Calculated properties

bare TiN(100), reaction RuO4 → RuO3* + O* at a full inhibitor layer of butylphosphonic acid (bound by BuPO3H2 → PC4H10O3* + ½ H2; 5.6 per nm²), less one molecule per cell,, 1.78 nm² cell, gas at 10 Pa by transition-state theory on optB88-vdW//r2SCAN+rVV10 (remark: not checked against measurements; a surface atom is drawn up, over an unknown barrier; from a constrained structure, not a true saddle; its electronic state is in doubt; with estimated vibrations) → log10 of the reverse rate constant in s⁻¹ at 250 °C 5.5, decadic logarithm of the reaction probability per incident molecule at 250 °C 0.0
OH-terminated amorphous Al2O3 (7.2 OH nm⁻²), reaction [C2H5O]* + Mo(NtBu)2(NMe2)2 → NMe2* + [C2H5O]Mo(NtBu)2(NMe2) (Mo(NtBu)2(NMe2)2 = bis(tert-butylimido)bis(dimethylamido)molybdenum) at a full inhibitor layer of ethanol (bound by EtOH + OH* → C2H5O* + H2O; 5.4 per nm²), 1.11 nm² slab cell, gas phase at 10 Pa by transition-state theory on rev-vdW-DF2//r2SCAN+rVV10 (remark: not checked against measurements; from a constrained structure, not a true saddle; in the adsorbed product the ligand only bridges to the surface; one patch of a glass that a learned potential made; the constraint may raise the top; the products lie above the transition state; the slab has a lower form; with estimated vibrations) → log10 of the reverse rate constant in s⁻¹ at 250 °C 9.2
OH-terminated amorphous Ta2O5 (4.7 OH nm⁻²), reaction [C2H3O2]* + MoO2Cl2 → Cl* + [C2H3O2]MoO2Cl* at a full inhibitor layer of acetic acid (bound by AcOH + OH* → C2H3O2* + H2O; 3.9 per nm²), 1.27 nm² slab cell, gas phase at 10 Pa by transition-state theory on HSE06-D3(BJ)//r2SCAN+rVV10 (remark: not checked against measurements; a lower path may exist; from a constrained structure, not a true saddle; in the adsorbed product the ligand only bridges to the surface; one patch of a glass that a learned potential made; the reference layer relaxed to a lower form; the slab has a lower form; the top may be a constrained point on the way into the layer; with estimated vibrations) → log10 of the reverse rate constant in s⁻¹ at 400 °C 12.6
OH-terminated amorphous HfO2 (6.7 OH nm⁻²), reaction O-H* + Hf(MeCp)2Me2 → O-Hf(MeCp)2Me* + CH4 (Hf(MeCp)2Me2 = dimethylbis(methylcyclopentadienyl)hafnium), 1.19 nm² slab cell, gas phase at 10 Pa by transition-state theory on ωB97M-V//r2SCAN+rVV10 (remark: r2SCAN+rVV10 missed its lab check on sticking probabilities; a higher saddle may lie on the way; an approximate top, which may be no true saddle; one patch of a glass that a learned potential made) → log10 of the reverse rate constant in s⁻¹ at 250 °C -11.6, decadic logarithm of the reaction probability per incident molecule at 250 °C -3.3
amorphous Si3N4 with 4.3 NH2 and 4.3 NH per 100 Å² of surface, reaction N-H* + Hf(NEtMe)4 → N-Hf(NEtMe)3* + HNEtMe (Hf(NEtMe)4 = tetrakis(ethylmethylamido)hafnium) at a full inhibitor layer of acetic acid (bound by AcOH + NH2* → C2H3O2* + NH3; 4.3 per nm²), 1.16 nm² slab cell, gas phase at 10 Pa by transition-state theory on rev-vdW-DF2//r2SCAN+rVV10 (remark: not checked against measurements; its edge-sharing tetrahedra may be unusually reactive; one patch of a glass that a learned potential made; the slab has a lower form; with estimated vibrations) → log10 of the reverse rate constant in s⁻¹ at 250 °C 7.5, decadic logarithm of the reaction probability per incident molecule at 250 °C -23.6
bare Cu(111), reaction C2H3O2* + H2O → AcOH + OH* at a full inhibitor layer of acetic acid (bound by AcOH → C2H3O2* + ½ H2; 6.7 per nm²), 1.48 nm² cell, gas at 10 Pa by transition-state theory on r2SCAN+rVV10 (remark: this method missed its lab check on layers' densities and losses) → log10 of the reverse rate constant in s⁻¹ at 250 °C 8.9, Arrhenius activation energy for desorption of the gaseous product at 250 °C 1.07 eV, base-10 logarithm of the Arrhenius A factor for release of the gaseous product from the surface, in s⁻¹, at 250 °C 18.9, common logarithm of k_des in s⁻¹ for the volatile product at 250 °C 8.6, decadic logarithm of the reaction probability per incident molecule at 250 °C -4.8
bare Mo(110), reaction GaCl3 → GaCl2* + Cl* at a full inhibitor layer of butanethiol (bound by BuSH → C4H9S* + ½ H2; 5.9 per nm²), less one molecule per cell,, 1.54 nm² cell, gas at 10 Pa by transition-state theory on rev-vdW-DF2//r2SCAN+rVV10 (remark: not checked against measurements; from a constrained structure, not a true saddle; other bonds change too; the inhibitors move aside, over an unknown barrier; the top may be a constrained point on the way into the layer; with estimated vibrations) → log10 of the reverse rate constant in s⁻¹ at 250 °C -9.1
bare W(110), reaction Si(nPr)(OMe)3 → C6H15O3Si* + H* (by C-H scission; Si(nPr)(OMe)3 = trimethoxy(propyl)silane), 1.13 nm² cell, gas at 10 Pa by transition-state theory on r2SCAN+rVV10 (remark: this method missed its lab check on sticking probabilities; other bonds change too; with estimated vibrations) → log10 of the reverse rate constant in s⁻¹ at 250 °C -1.8
Ru (0001), bare, reaction Ru(dmpd)2 → C14H21Ru* + H* (by C-H scission; Ru(dmpd)2 = bis(2,4-dimethylpentadienyl)ruthenium) at a full inhibitor layer of bis(dimethylamino)dimethylsilane (bound by SiMe2(NMe2)2 → SiC6H17N2* + ½ H2; 1.9 per nm²), 1.57 nm² slab cell, gas phase at 10 Pa by transition-state theory on optB88-vdW//r2SCAN+rVV10 (remark: not checked against measurements; a product has no bond to the surface, and might desorb; the inhibitors move aside, over an unknown barrier; with estimated vibrations) → log10 of the reverse rate constant in s⁻¹ at 250 °C 6.9
OH-terminated amorphous TiO2 (4.1 OH nm⁻²), reaction MoCl5 → MoCl4* + Cl* (with one of the surface's O pulled off it and onto the Mo), 1.46 nm² slab cell, gas phase at 10 Pa by transition-state theory on rev-vdW-DF2//r2SCAN+rVV10 (remark: this method missed its lab check on sticking probabilities; a higher saddle may lie on the way; one patch of a glass that a learned potential made; other bonds change too) → log10 of the reverse rate constant in s⁻¹ at 250 °C 5.8
amorphous SiO2 with 4.1 OH per nm², reaction O-H* + SiH(NMe2)3 → O-SiH(NMe2)2* + HNMe2 (SiH(NMe2)3 = tris(dimethylamino)silane) at a full inhibitor layer of (dimethylamino)trimethylsilane (bound by SiMe3(NMe2) + H* → SiC3H9* + C2H7N; 2.8 per nm²), 1.45 nm² cell, gas at 10 Pa by transition-state theory on ωB97M-V//r2SCAN+rVV10 (remark: not checked against measurements; a higher saddle may lie on the way; an unconfirmed saddle; one patch of a glass that a learned potential made; the by-product is still bonded; the slab has a lower form; with estimated vibrations) → log10 of the reverse rate constant in s⁻¹ at 250 °C 7.3
bare NiAl(110), reaction MoO2Cl2 → MoO2Cl* + Cl*, 0.92 nm² cell, gas at 10 Pa by transition-state theory on rev-vdW-DF2//r2SCAN+rVV10 (remark: this method missed its lab check on sticking probabilities; a higher saddle may lie on the way) → log10 of the reverse rate constant in s⁻¹ at 250 °C 11.0
AlN(0001) with θ(NH2) = 0.75 and θ(NH3) = 0.25 per top-layer Al atom, reaction N-H* + Hf(MeCp)2Me2 → N-Hf(MeCp)2Me* + CH4 (with that N pulled off the surface in the product's settled form, so that the unit has no bond to the surface; Hf(MeCp)2Me2 = dimethylbis(methylcyclopentadienyl)hafnium), 1.00 nm² slab cell, gas phase at 10 Pa by transition-state theory on r2SCAN+rVV10 (remark: this method missed its lab check on sticking probabilities; a product has no bond to the surface, and might desorb; the polar slab has an unscreened field; the saddle covers only part of the step) → log10 of the reverse rate constant in s⁻¹ at 250 °C -3.7
model Ru native oxide: disordered RuO2 overlayer on Ru(0001), 3.8 OH per nm², reaction Ru(EtCp)2 → C14H17Ru* + H* (by C-H scission, on the surface's metal atoms; Ru(EtCp)2 = bis(ethylcyclopentadienyl)ruthenium) at a full inhibitor layer of (dimethylamino)trimethylsilane (bound by SiMe3(NMe2) + H* → SiC3H9* + C2H7N; 2.5 per nm²), less one molecule per cell,, 1.57 nm² slab cell, gas phase at 10 Pa by transition-state theory on r2SCAN+rVV10 (remark: not checked against measurements; from a constrained structure, not a true saddle; one patch of a glass that a learned potential made; other bonds change too; with estimated vibrations) → log10 of the reverse rate constant in s⁻¹ at 250 °C 11.0
bare NiSi(010), in the setting Pnma, whose b is the shortest axis, reaction Ru(tmm)(CO)3 → Ru(tmm)(CO)2* + CO* (with further changes of bonds; Ru(tmm)(CO)3 = tricarbonyl(trimethylenemethane)ruthenium), 1.13 nm² cell, gas at 10 Pa by transition-state theory on r2SCAN+rVV10 (remark: this method missed its lab check on sticking probabilities; a lower, reacted state exists; other bonds change too; the slab has a lower form) → log10 of the reverse rate constant in s⁻¹ at 250 °C 5.2
monoclinic ZrO2(-111), hydroxylated (4.5 bridging OH per nm²), reaction O-H* + Si(nPr)(OMe)3 → O-Si(nPr)(OMe)2* + MeOH (Si(nPr)(OMe)3 = trimethoxy(propyl)silane), 1.33 nm² slab cell, gas phase at 10 Pa by transition-state theory on rev-vdW-DF2//r2SCAN+rVV10 (remark: this method missed its lab check on sticking probabilities) → log10 of the reverse rate constant in s⁻¹ at 250 °C 8.0, decadic logarithm of the reaction probability per incident molecule at 250 °C 0.0